Simulation summary

Q: What does DD-PBE0 on HSE06 geometries give for Mn on Si's site in diamond cubic Si in Fd-3m (charge 0, spin 3/2, about C3v symmetry, nucleus: Si with 4 Si at 2.34 to 2.36 Å, 5.92 Å from the atom with the most spin, mean of 3 alike) (remark: may be spin-contaminated; the isotropic part lacks core polarization)?
A: The Si-29 contact hyperfine constant is -3.79 MHz and the anisotropic ²⁹Si hyperfine constant b (A∥ = a + 2b) is -0.51 MHz.